First-principles data

AlRa₃N₃ in P2₁/c, no. 14 by revTPSS → formation energy per atom -0.57 eV/atom
Sn₂Ru₄TaY in P4/mmm, no. 123 by DFT-r2SCAN → formation energy per atom -0.48 eV/atom
Sn₃As₄ in R3̄m, no. 166 by DFT-PBEsol → formation energy per atom -0.04 eV/atom
Zn₇Hg₅S₁₂ in C2, no. 5 by r²SCANh → formation energy per atom -0.69 eV/atom
Ca2Nd2TeSe3 in I4/mmm by DFT-r2SCAN → formation energy per atom -2.05 eV/atom
BiLi₂SbO₆ in R3, no. 146 by DFT-r2SCAN → formation energy per atom -1.55 eV/atom
NbKO₂F₂ in Pbcm, no. 57 by r²SCANh → formation energy per atom -3.13 eV/atom
AgGa3Te5 in R3 by r²SCAN+rVV10 → formation energy per atom -0.33 eV/atom
Ni₁₃Zn₃O₁₆ in Im3̄m, no. 229 by r²SCAN+U → formation energy per atom -1.30 eV/atom
Y₅SiTe₅ in C2/m, no. 12 by r²SCAN+rVV10 → formation energy per atom -1.56 eV/atom
NaAlSi3As2 in R3m by DFT-r2SCAN → formation energy per atom -0.29 eV/atom
rock-salt HfN in Fm-3m by DFT-r2SCAN → formation energy per atom -1.92 eV/atom [measured: formation enthalpy = -373.6 kJ/mol, or -1.936 eV/atom (cubic, 298 K)]
Cr₂VSiB₅ in Pmm2, no. 25 by DFT-r2SCAN → formation energy per atom -0.36 eV/atom
Ta₆Si₂O₉N₂ in P3̄m1, no. 164 by DFT-PBEsol → formation energy per atom -2.18 eV/atom
CuCs₃O₂ in P4₁2₁2, no. 92 by r²SCAN+U → formation energy per atom -1.18 eV/atom
AuMn₃CsTe₄ in Ima2, no. 46 by r²SCAN+rVV10 → formation energy per atom -0.65 eV/atom